Calculated properties

monoclinic CdSb4O9 [P2/c] by r²SCAN => magnetic moment 0.00 Bohr magnetons per atom
monoclinic PZT 60/40 [Cm] by r2SCANh => magnetic moment 0.00 Bohr magnetons per atom
tetragonal In2La4O [I4/mmm] by PBEsol => magnetic moment 0.00 Bohr magnetons per atom
cubic Ta6Sr4O19 [I23] by r2SCAN+rVV10 => magnetic moment 0.00 Bohr magnetons per atom
B-phase vanadium dioxide by r2SCANh (remark: the magnetic order is undecided) => magnetic moment 0.33 Bohr magnetons per atom
Sc2SbP [P63/mmc] by r²SCAN => magnetic moment 0.00 Bohr magnetons per atom
rhombohedral tricalcium tungstate [R-3] by r2SCAN+U => magnetic moment 0.00 Bohr magnetons per atom
trigonal Nb2CuCS2 [P3m1] by r²SCAN => magnetic moment 0.00 Bohr magnetons per atom
rhombohedral CePbBa2O6 [R-3] by HSE06 => magnetic moment 0.00 Bohr magnetons per atom
Ba4Ta2O9 [P321] by HSE06 => magnetic moment 0.00 Bohr magnetons per atom
tetragonal TiSrN2 [P4/nmm] by r²SCAN => magnetic moment 0.00 Bohr magnetons per atom
Zr5Au3 [P4/mmm] by r²SCAN (remark: the magnetic order is undecided) => magnetic moment 0.15 Bohr magnetons per atom
hexagonal SnAgGd [P6_3mc] by r²SCAN => magnetic moment 0.00 Bohr magnetons per atom
Ba2SiTe4 [P21/m] by r2SCAN+rVV10 => magnetic moment 0.00 Bohr magnetons per atom
rhombohedral VSc3O6 [R-3] by r2SCAN+U (remark: the magnetic order is undecided) => magnetic moment 0.00 Bohr magnetons per atom
Gd2Co7-type Fe7Th2 by r²SCAN => magnetic moment 1.73 Bohr magnetons per atom [measured: Fe7Th2 (Ce2Ni7 type, P63/mmc): saturation moment per atom = 1.07 μB (0 K)]
orthorhombic HfCa2O4 [Pbca] by PBE0 => magnetic moment 0.00 Bohr magnetons per atom
trigonal PbVTiC [P-3m1] by r²SCAN (remark: the magnetic order is undecided) => magnetic moment 0.00 Bohr magnetons per atom
tetragonal GaMg2AgS4 [I-42m] by HSE06 => magnetic moment 0.00 Bohr magnetons per atom
rhombohedral Zr7Sr2O16 [R-3] by HSE06 => magnetic moment 0.00 Bohr magnetons per atom
cubic AgCu7 [Fm-3m] by r²SCAN => magnetic moment 0.00 Bohr magnetons per atom
cubic PdKP [P2_13] by r²SCAN => magnetic moment 0.00 Bohr magnetons per atom
orthorhombic Co2TiHf2Si3 [Cmcm] by r²SCAN (remark: the magnetic order is undecided) => magnetic moment 0.00 Bohr magnetons per atom
orthorhombic In5Ni3Y2 [Cmc2_1] by r²SCAN => magnetic moment 0.00 Bohr magnetons per atom